Calculated properties

## (001) SrIrIn2 surface [Cmcm, No. 63], 8.0 Å thick
r²SCAN results
E_surf: 0.92 J m-2

## (100) In6PSb5 surface [C2, No. 5], 13.6 Å thick
r²SCAN results
E_surf: 0.44 J m-2

## Mo3InS3 [P63/m], (0001) surface, 4.4 Å film
r2SCAN+SOC results
remark: doubtful: it includes the strain energy of another functional's geometry
E_surf: 0.90 J m-2

## Y2PdGe2 [P4/mbm], (100) surface, 6.8 Å film
PBEsol results
E_surf: 1.43 J m-2

## Cs2HgClBr3 [Immm], (100) surface, 13.6 Å film
PBEsol results
E_surf: 0.14 J m-2

## (010) Ga3NAsSb surface [Imm2, No. 44], 9.8 Å thick
r2SCAN+SOC results
remark: doubtful: it includes the strain energy of another functional's geometry
E_surf: 0.32 J m-2

## LiInSi2O6 [C2/c], (001) surface, 7.6 Å film
HSE06 results
remark: doubtful: the cell's symmetry or starting geometry may have kept it from a lower structure
E_surf: 1.42 J m-2

## (001) Hf2N surface [Pnnm, No. 58], 9.6 Å thick
optB88-vdW results
remark: doubtful: it includes the strain energy of another functional's geometry
E_surf: 2.55 J m-2

## (110) Ba4SiCl4 surface [C2/m, No. 12], 13.2 Å thick
MS1 results
remark: doubtful: it includes the strain energy of another functional's geometry
E_surf: 0.43 J m-2

## (10-11) Ti7Cr6 surface [R-3m, No. 166], 4.1 Å thick
LDA results
remark: doubtful: it includes the strain energy of another functional's geometry
E_surf: 2.77 J m-2

## (101) Ca3La4 surface [I4/mmm, No. 139], 7.4 Å thick
MACE-MPA-0 (machine-learned potential) results
E_surf: 0.61 J m-2

## (110) ordered Mg0.5Cd0.5Te surface [Pmn21, No. 31], 11.9 Å thick
vdW-DF-cx results
remark: doubtful: it includes the strain energy of another functional's geometry
E_surf: 0.36 J m-2

## (001) Ba2LaO3 surface [Immm, No. 71], 11.5 Å thick
PBEsol results
E_surf: 0.49 J m-2

## V5Cr4 [I4/mmm], (110) surface, 6.1 Å film
r²SCAN results
E_surf: 3.10 J m-2

## (11-20) Ti4AlSiN2 surface [P-6m2, No. 187], 4.4 Å thick
PET-MAD-S 1.6 (machine-learned potential) results
E_surf: 2.35 J m-2

## (001) Mn2Zn5 surface [C2/c, No. 15], 10.2 Å thick
HISS results
remark: not the ground state; doubtful: it includes the strain energy of another functional's geometry
E_surf: 1.20 J m-2